β-cesium chloride by DFT-LDA → average ε$_{∞}$ 2.640, directionally averaged long-wavelength refractive index 1.625, Δn (n$_{e}$ − n$_{o}$) 0.000; vs lab value: refractive index = 1.534 (B1, at 589 nm, high-temperature form); CsCl (Pm-3m): electronic permittivity = 2.6 (table mostly at 300 K)